Calculated properties

According to r²SCAN, U3Pt3Ga8 [Immm] has a ΔH_f of -0.58 eV/atom. According to r²SCAN, the Fe-Co-Ir compound FeCo2Ir2 [R-3m] has a ΔH_f of 0.01 eV/atom. According to r²SCAN+rVV10, the V-Fe-Ni compound VFe3Ni4 [Fmmm] has a ΔH_f of -0.11 eV/atom. According to r²SCAN+rVV10, Li4NbS2Cl3 [R-3m] has a ΔH_f of -1.87 eV/atom. At the r²SCAN level, the beryllium aluminum sulfide BeAl2S4 [I-4] shows a ΔH_f of -1.24 eV/atom. According to r²SCAN+rVV10, the zinc gallium zirconium nitride ZnGaZrN3 [R3m] has a ΔH_f of -1.01 eV/atom. At the r²SCAN+rVV10 level, BaPtHg [P63/mmc] shows a ΔH_f of -0.69 eV/atom. At the r²SCAN+U level, Sr3Mn2O8 [R-3m] shows a ΔH_f of -2.44 eV/atom. According to r²SCAN+rVV10, ScOBr [Pmmn] has a ΔH_f of -3.08 eV/atom. According to PBE, the V-Ir compound VIr3 [P6_3/mmc] has a ΔH_f of -0.49 eV/atom. At the r²SCAN+U level, K3BiCo2W2O12 [P4_2/nnm] shows a ΔH_f of -1.81 eV/atom. At the r²SCAN+U level, the titanium chloride TiCl3 [P-1] shows a ΔH_f of -1.89 eV/atom. Measurements on TiCl3 (phase not stated) find a formation enthalpy of -172.3 kcal/mol (298 K, reduction equilibria). At the r²SCAN level, the Mg-Mn-Co compound MgMnCo4 [F-43m] shows a ΔH_f of -0.04 eV/atom. At the r²SCAN+U level, the beryllium manganese titanium oxide BeMnTiO4 [Imma] shows a ΔH_f of -2.65 eV/atom. At the r²SCAN level, ordered Rb0.5K1.5PtC2 [P6_3mc] shows a ΔH_f of -0.14 eV/atom. At the r²SCAN level, the Sc-Mg-Ga compound Sc2Mg4Ga3 [Amm2] shows a ΔH_f of -0.36 eV/atom. At the PBE level, Mn2OS [P-4m2] shows a ΔH_f of -1.01 eV/atom. According to r²SCAN, fcc Cs has a ΔH_f of 0.00 eV/atom. According to r²SCAN, the lithium scandium sulfide LiScS2 [Cm] (no spin) has a ΔH_f of -1.96 eV/atom. At the r²SCAN level, the Gd-Ga-Al compound GdGaAl [P6_3/mmc] shows a ΔH_f of -0.63 eV/atom. At the r²SCAN+rVV10 level, LiOCN [R3m] shows a ΔH_f of -1.10 eV/atom. According to r²SCAN, KBa2Nb3O10 [I4mm] has a ΔH_f of -2.94 eV/atom. At the r²SCAN+rVV10 level, TaSiCl8 [Pm] shows a ΔH_f of -1.55 eV/atom. According to r²SCAN, K2Zn3GaAs4 [C222] has a ΔH_f of -0.47 eV/atom.